Computed values

F6SeSr in Fm-3m
functional: r2SCAN meta-GGA
volume per atom: 20.6 Å³/atom

FeLi2MnO4 in P-42_1m
functional: r²SCAN+U
maximum spin polarization of the current over all directions: 0.0 %
largest altermagnetic splitting between spin-up and spin-down bands: 0.00 eV
avg. altermagnetic splitting ΔE_avg: 0.000 eV
energy by which the lowest altermagnetic ordering is favored over its best non-AM competitor: -13.2 meV per magnetic atom

CrO4W in C2/m
functional: r²SCAN+rVV10
calculated minimum vertical gap between the valence and conduction bands: 1.11 eV

half-Heusler AlLiSi
functional: r2SCAN meta-GGA
calculated minimum vertical gap between the valence and conduction bands: 2.23 eV